At the r2SCAN+rVV10//rev-vdW-DF2 level, BH3 adsorbed on Mo(110) (remark: the same calculation in rev-vdW-DF2 missed its lab check on binding energies) shows a harmonic-oscillator adsorption free energy at 10 Pa, 200 °C of -1.98 eV, a harmonic-oscillator adsorption free energy at 10 Pa, 300 °C of -1.73 eV and a harmonic-oscillator adsorption free energy at 10 Pa, 400 °C of -1.48 eV.